Calculated properties

The band of the O-H stretch of OH bonded to Hf (the lower in wavenumber of 2 such; one mode per cell) at the reacting site after the step O-H* + O-Hf(OH)3* → (O)2Hf(OH)2* + H2O (earlier: HfCl4 binds at O-H and loses Cl as HCl, then H2O replaces the grafted group's Cl with OH, releasing HCl (three times)) on amorphous SiO2 surface carrying 4.1 × 10¹⁴ OH/cm² (1.5 nm² cell) was studied in PBEsol (remark: one small patch, and a learned potential made the glass; the product may have lower forms), where its average length of the stretching bonds equals 0.971 angstrom.